Calculated properties

Formula & Space group & experimental value & Functional & Result \\
\hline
ScF₃ & No. 164 & ScF3 (Pm-3m): formation enthalpy -1658 kJ/mol (298 K) & DFT (r2SCAN) & formation enthalpy -4.16 eV per atom \\
V₁₆Mg₉O₂₅ & No. 12 & - & r²SCAN+U & theoretical bandgap energy 2.27 eV \\
Fe₃O₄ & No. 9 & Fe3O4 (cubic, Fd-3m): Young's modulus 230 GPa (293 K, polycrystal average from single-crystal data); Fe3O4 (magnetite, inverse spinel, Fd-3m): shear modulus 60.3 GPa (single crystal, VRH average from single-crystal constants, GHz ultrasonic interferometry) & r²SCAN+U & shear modulus of elasticity 66 GPa; elastic modulus (E) 176 GPa \\
NbPtLaO₆ & No. 7 & - & DFT (r2SCAN) & total magnetic moment per atom 0.00 μB/atom \\